* Y$_4$GeBi$_2$ [No. 122]: r²SCAN+rVV10 absolute local spin moment on Y including SOC 0.21 μB, total spin magnetization with SOC 1.99 μB per formula unit
* Sr$_2$AlIrO$_6$ [No. 225]: r2SCAN absolute local spin moment on Ir including SOC 0.56 μB
* CsNpTeSe [No. 160]: r²SCAN+rVV10 absolute local spin moment on Np including SOC 3.63 μB
* CeGdSbI$_2$ [No. 156]: r²SCAN+rVV10 absolute local spin moment on Ce including SOC 1.08 μB, absolute local spin moment on Gd including SOC 7.08 μB
* MgCdMnTe$_3$ [No. 156]: r²SCAN+rVV10 absolute local spin moment on Mn including SOC 4.39 μB
* Fr$_2$PuO$_2$Cl$_4$ [No. 12]: r²SCAN+rVV10 absolute local spin moment on Pu including SOC 1.51 μB, total spin magnetization with SOC 1.88 μB per formula unit
* FeSn$_2$F$_6$ [No. 14]: r²SCAN+U absolute local spin moment on Fe including SOC 3.47 μB
* TlCeCoF$_6$ [No. 163]: r²SCAN+U absolute local spin moment on Ce including SOC 0.93 μB, absolute local spin moment on Co including SOC 2.65 μB, total spin magnetization with SOC 3.99 μB per formula unit
* monoclinic K3Se6UY2 [C2/m, No. 12]: r²SCAN+rVV10 absolute local spin moment on U including SOC 2.56 μB, total spin magnetization with SOC 2.88 μB per formula unit
* NpSbSe4 [C2/m]: r²SCAN+rVV10 absolute local spin moment on Np including SOC 2.83 μB
* AgReCl$_6$ [No. 148]: r2SCAN absolute local spin moment on Re including SOC 1.22 μB, total spin magnetization with SOC 1.94 μB per formula unit
* uranium(IV) phosphite (U(HPO$_3$)$_2$) [No. 164]: r²SCAN+rVV10 absolute local spin moment on U including SOC 1.57 μB
* TlPuV$_2$O$_8$ [No. 12]: r²SCAN+U absolute local spin moment on Pu including SOC 2.57 μB, total spin magnetization with SOC 2.85 μB per formula unit
* HfNb2Fe9 [R-3m]: r2SCAN absolute local spin moment on Hf including SOC 0.42 μB, absolute local spin moment on Nb including SOC 0.67 μB, total spin magnetization with SOC 18.58 μB per formula unit
* Ti2AuIn [P4/mmm]: r2SCAN absolute local spin moment on Ti including SOC 0.87 μB
* MnHfCl$_6$ [No. 148]: r²SCAN+U+rVV10 absolute local spin moment on Mn including SOC 4.49 μB
* LiWBr$_6$ [No. 12]: r²SCAN+U+rVV10 absolute local spin moment on W including SOC 0.74 μB
* RbPuTeCl$_2$ [No. 63]: r²SCAN+rVV10 absolute local spin moment on Pu including SOC 4.47 μB, total spin magnetization with SOC 4.84 μB per formula unit
* neptunium sesquicarbide (Np$_2$C$_3$) [No. 220]: r2SCAN absolute local spin moment on Np including SOC 2.75 μB
* K$_2$UTiSe$_4$ [No. 10]: r²SCAN+rVV10 absolute local spin moment on U including SOC 2.17 μB, absolute local spin moment on Ti including SOC 1.27 μB, total spin magnetization with SOC 3.90 μB per formula unit
* TaFeNiAl [No. 216]: r2SCAN absolute local spin moment on Fe including SOC 1.39 μB, absolute local spin moment on Ni including SOC 0.68 μB, total spin magnetization with SOC 1.99 μB per formula unit
* RbNaUCl6 [P-31c]: r²SCAN+U absolute local spin moment on U including SOC 1.77 μB, total spin magnetization with SOC 1.90 μB per formula unit
* CrRhPt$_2$ [No. 123]: r2SCAN absolute local spin moment on Cr including SOC 2.90 μB, absolute local spin moment on Rh including SOC 0.33 μB, total spin magnetization with SOC 2.40 μB per formula unit
* Cs$_4$Np$_3$VS$_8$ [No. 166]: r²SCAN+rVV10 absolute local spin moment on Np including SOC 3.30 μB, absolute local spin moment on V including SOC 2.48 μB, total spin magnetization with SOC 13.60 μB per formula unit
* Tl$_2$SrPuCl$_8$ [No. 2]: r²SCAN+U absolute local spin moment on Pu including SOC 3.68 μB, total spin magnetization with SOC 3.85 μB per formula unit
* Pb2Mn2CrO9 [P-1]: r²SCAN+U absolute local spin moment on Mn including SOC 2.60 μB, total spin magnetization with SOC 5.99 μB per formula unit
* BiTcO$_4$F [No. 12]: r2SCAN absolute local spin moment on Tc including SOC 0.34 μB
* YbZnN [No. 129]: r2SCAN absolute local spin moment on Yb including SOC 0.51 μB
* HfMnCo$_2$ [No. 123]: r2SCAN absolute local spin moment on Hf including SOC 0.31 μB, absolute local spin moment on Mn including SOC 3.51 μB, absolute local spin moment on Co including SOC 1.22 μB, total spin magnetization with SOC 5.11 μB per formula unit
* double perovskite Sr$_2$LuReO$_6$: r2SCAN absolute local spin moment on Re including SOC 0.84 μB
* CuSbF5 [C2/c]: r²SCAN+U+rVV10 absolute local spin moment on Cu including SOC 0.79 μB
* U2Pt2Sn [P42/mnm]: r2SCAN absolute local spin moment on U including SOC 1.97 μB, total spin magnetization with SOC 0.09 μB per formula unit